DFT results

PBEsol predicts that V4WRu [Cmmm] (biaxially strained by -1% in the (001) plane) has an average volume per atom of 13.2 Å3/atom. HISS+SOC gives stannite Cu2HgSiTe4 [I-42m] (biaxially strained by +2% in the (110) plane) an average volume per atom of 28.6 Å3/atom. PET-OMAD-S+D3(BJ) (machine-learned potential) predicts that Ca2CuO2Br [R-3m] has an average volume per atom of 18.0 Å3/atom. PBE0-1/3+SOC predicts that HfTi2Pt4As4 [I-42m] has an average volume per atom of 19.1 Å3/atom. r²SCAN gives InBP2 [R3m] an average volume per atom of 18.3 Å3/atom. HISS+SOC predicts that In7PAs6 [R3m] (pressure: 4 GPa) has an average volume per atom of 26.0 Å3/atom. BLYP predicts that Ir6Zn3ZrAl2 [Immm] has an average volume per atom of 15.1 Å3/atom. LDA gives LiSr2LaSe4 [P2/m] an average volume per atom of 26.9 Å3/atom. r²SCAN gives Ge8Si7C [R3m] an average volume per atom of 20.2 Å3/atom. PBEsol gives ScAu4 [I4/m] an average volume per atom of 17.2 Å3/atom. r²SCAN gives Mg2ZnO3 [I4/mmm] (uniaxially strained by +1.2% along [110]) an average volume per atom of 9.5 Å3/atom. HSE06 gives BaLa2Ir [R3m] an average volume per atom of 41.4 Å3/atom.